DFT results

DFT-r2SCAN predicts that V₂WAl (Ama2, #40) has a bandgap calculated with spin–orbit coupling (SOC) of 0.00 eV.
DFT-HSE06 gives Ni5ZnTe (P4/mmm) a bandgap calculated with spin–orbit coupling (SOC) of 0.00 eV.
DFT-r2SCAN gives NiPd₁₄Pt (Amm2, #38) a bandgap calculated with spin–orbit coupling (SOC) of 0.00 eV.
DFT-HSE06 gives SnMo₆Te₆ (C2/m, #12) a bandgap calculated with spin–orbit coupling (SOC) of 0.00 eV.
DFT-HSE06 gives La₂Pt₄GaAs₃ (P-4m2, #115) a bandgap calculated with spin–orbit coupling (SOC) of 0.00 eV.
DFT-r2SCAN predicts that TaNiRuRh (Pmmm, #47) has a bandgap calculated with spin–orbit coupling (SOC) of 0.00 eV.
DFT-r2SCAN gives HfFeGe₂ (Pbam, #55) a bandgap calculated with spin–orbit coupling (SOC) of 0.00 eV.
r2SCAN+rVV10 predicts that AgBi₄Te₇ (P-3m1, #164) has a bandgap calculated with spin–orbit coupling (SOC) of 0.00 eV.
DFT-r2SCAN gives Pd₉AuSb₂ (P4/mmm, #123) a bandgap calculated with spin–orbit coupling (SOC) of 0.00 eV.
DFT-r2SCAN predicts that Y2Ir3AuSi4 (P-4m2) has a bandgap calculated with spin–orbit coupling (SOC) of 0.00 eV.
DFT-r2SCAN predicts that CaAu₃In₃ (Pmmn, #59) has a bandgap calculated with spin–orbit coupling (SOC) of 0.00 eV.
DFT-r2SCAN gives HfTi₂NbN₄ (P2/m, #10) a bandgap calculated with spin–orbit coupling (SOC) of 0.00 eV.